1. Ca$_{3}$Mg$_{2}$Al (space group P4/mmm, #123): DFT-PBEsol resistivity–mean free path product in the basal plane 13.89 10⁻¹⁶ Ω m², product of resistivity and electron mean free path along the c direction 15.53 10⁻¹⁶ Ω m², Poisson's ratio (Voigt–Reuss–Hill average) 0.270, polycrystalline longitudinal sound velocity 5.211 km/s, transverse sound velocity v$_{t}$ of the polycrystalline aggregate 2.926 km/s, Debye temperature derived from elastic moduli 318.5 K
2. CaMgSn (space group P6$_{3}$mc, #186): DFT-PBEsol resistivity–mean free path product in the basal plane 58.99 10⁻¹⁶ Ω m², product of resistivity and electron mean free path along the c direction 85.31 10⁻¹⁶ Ω m², Poisson's ratio (Voigt–Reuss–Hill average) 0.195, polycrystalline longitudinal sound velocity 4.614 km/s, transverse sound velocity v$_{t}$ of the polycrystalline aggregate 2.841 km/s, Debye temperature derived from elastic moduli 315.4 K
3. TiNbP$_{2}$ (space group R3m, #160), constrained to the ScNbP$_{2}$ lattice: DFT (r2SCAN) resistivity–mean free path product in the basal plane 15.00 10⁻¹⁶ Ω m², product of resistivity and electron mean free path along the c direction 11.23 10⁻¹⁶ Ω m²
4. La2N (space group P-3m1): DFT (r2SCAN) resistivity–mean free path product in the basal plane 14.12 10⁻¹⁶ Ω m², product of resistivity and electron mean free path along the c direction 27.07 10⁻¹⁶ Ω m²
5. LaAg$_{2}$Zn (space group R-3m, #166): DFT (r2SCAN) resistivity–mean free path product in the basal plane 9.380 10⁻¹⁶ Ω m², product of resistivity and electron mean free path along the c direction 22.21 10⁻¹⁶ Ω m²
6. PdAuIn2 (space group P4/mmm), on the lattice of PdNiIn2: DFT-PBEsol resistivity–mean free path product in the basal plane 10.55 10⁻¹⁶ Ω m², product of resistivity and electron mean free path along the c direction 11.38 10⁻¹⁶ Ω m²
7. RhPd (space group P3m1, #156): DFT-PBEsol resistivity–mean free path product in the basal plane 4.963 10⁻¹⁶ Ω m², product of resistivity and electron mean free path along the c direction 8.316 10⁻¹⁶ Ω m²
8. Hf3Ni2Ga (space group P4/mmm): DFT-PBEsol resistivity–mean free path product in the basal plane 11.25 10⁻¹⁶ Ω m², product of resistivity and electron mean free path along the c direction 17.03 10⁻¹⁶ Ω m², Poisson's ratio (Voigt–Reuss–Hill average) 0.351, polycrystalline longitudinal sound velocity 4.122 km/s, transverse sound velocity v$_{t}$ of the polycrystalline aggregate 1.977 km/s, Debye temperature derived from elastic moduli 261.3 K
9. tetragonal Pt2RhSc (space group P4/mmm): DFT (r2SCAN) resistivity–mean free path product in the basal plane 7.833 10⁻¹⁶ Ω m², product of resistivity and electron mean free path along the c direction 7.639 10⁻¹⁶ Ω m²
10. WCu (space group P4/mmm), on the lattice of WIr: r²SCAN+rVV10 resistivity–mean free path product in the basal plane 7.357 10⁻¹⁶ Ω m², product of resistivity and electron mean free path along the c direction 11.34 10⁻¹⁶ Ω m²
11. tungsten monophosphide (space group P6$_{3}$/mmc, #194), optimized from the NiAs prototype: DFT (r2SCAN) resistivity–mean free path product in the basal plane 13.47 10⁻¹⁶ Ω m², product of resistivity and electron mean free path along the c direction 7.130 10⁻¹⁶ Ω m², ΔE (vs. Pnma phase) 46.55 meV per atom
12. LaRu$_{2}$Ga$_{2}$B (space group P4/mmm, #123): DFT-PBEsol resistivity–mean free path product in the basal plane 28.52 10⁻¹⁶ Ω m², product of resistivity and electron mean free path along the c direction 29.35 10⁻¹⁶ Ω m², Poisson's ratio (Voigt–Reuss–Hill average) 0.222, polycrystalline longitudinal sound velocity 5.862 km/s, transverse sound velocity v$_{t}$ of the polycrystalline aggregate 3.504 km/s, Debye temperature derived from elastic moduli 456.8 K
13. body-centered cubic elemental tantalum, uniaxial strain ∥ [111]: +2.4%: DFT (r2SCAN) resistivity–mean free path product in the basal plane 4.403 10⁻¹⁶ Ω m², product of resistivity and electron mean free path along the c direction 4.273 10⁻¹⁶ Ω m², ΔE vs. the undeformed cell 5.496 meV per atom, stress along the uniaxial loading direction (positive for tension) 4.613 GPa
14. gallium monophosphide (space group I4mm, #107): DFT (r2SCAN) resistivity–mean free path product in the basal plane 8.911 10⁻¹⁶ Ω m², product of resistivity and electron mean free path along the c direction 25.66 10⁻¹⁶ Ω m²
15. Ti$_{2}$ZrNi (space group P4/mmm, #123), constrained to the Ti$_{2}$NbNi lattice: DFT (r2SCAN) resistivity–mean free path product in the basal plane 8.603 10⁻¹⁶ Ω m², product of resistivity and electron mean free path along the c direction 20.69 10⁻¹⁶ Ω m²
16. AlB2-type ScZn$_{2}$: DFT (r2SCAN) resistivity–mean free path product in the basal plane 12.94 10⁻¹⁶ Ω m², product of resistivity and electron mean free path along the c direction 6.759 10⁻¹⁶ Ω m²
17. LaRuIrB$_{2}$ (space group I-4m2, #119): DFT-PBEsol resistivity–mean free path product in the basal plane 28.21 10⁻¹⁶ Ω m², product of resistivity and electron mean free path along the c direction 30.37 10⁻¹⁶ Ω m², Poisson's ratio (Voigt–Reuss–Hill average) 0.253, polycrystalline longitudinal sound velocity 4.941 km/s, transverse sound velocity v$_{t}$ of the polycrystalline aggregate 2.841 km/s, Debye temperature derived from elastic moduli 378.1 K
18. palladium, +1.5% (111) biaxial strain, out-of-plane dimension fixed: TPSS resistivity–mean free path product in the basal plane 4.571 10⁻¹⁶ Ω m², product of resistivity and electron mean free path along the c direction 4.039 10⁻¹⁶ Ω m², ΔE vs. the undeformed cell 8.703 meV per atom, mean in-plane stress σ$_{∥}$ (positive = tensile) 5.891 GPa
19. Ta$_{4}$WNb (space group P4/mmm, #123): DFT-PBEsol resistivity–mean free path product in the basal plane 4.522 10⁻¹⁶ Ω m², product of resistivity and electron mean free path along the c direction 9.342 10⁻¹⁶ Ω m², Poisson's ratio (Voigt–Reuss–Hill average) 0.364, polycrystalline longitudinal sound velocity 4.349 km/s, transverse sound velocity v$_{t}$ of the polycrystalline aggregate 2.008 km/s, Debye temperature derived from elastic moduli 260.8 K
20. Ba$_{2}$SrMg (space group P4/mmm, #123): DFT (r2SCAN) resistivity–mean free path product in the basal plane 25.79 10⁻¹⁶ Ω m², product of resistivity and electron mean free path along the c direction 30.34 10⁻¹⁶ Ω m²
21. WPt$_{3}$ (space group P4/mmm, #123): DFT-PBEsol resistivity–mean free path product in the basal plane 5.488 10⁻¹⁶ Ω m², product of resistivity and electron mean free path along the c direction 11.95 10⁻¹⁶ Ω m²
22. BaMg$_{2}$Cu (space group R3m, #160), constrained to the BaMg$_{2}$Au lattice: DFT (r2SCAN) resistivity–mean free path product in the basal plane 13.76 10⁻¹⁶ Ω m², product of resistivity and electron mean free path along the c direction 23.01 10⁻¹⁶ Ω m²
23. Ag (space group Fm-3m), +3% biaxial strain in the (111) plane, other dimensions held: optB88-vdW resistivity–mean free path product in the basal plane 9.041 10⁻¹⁶ Ω m², product of resistivity and electron mean free path along the c direction 8.854 10⁻¹⁶ Ω m², ΔE vs. the undeformed cell 19.90 meV per atom, mean in-plane stress σ$_{∥}$ (positive = tensile) 5.754 GPa
24. Mo$_{2}$SiP (space group P4mm, #99): r²SCAN+D3(BJ)-ATM resistivity–mean free path product in the basal plane 12.88 10⁻¹⁶ Ω m², product of resistivity and electron mean free path along the c direction 13.87 10⁻¹⁶ Ω m²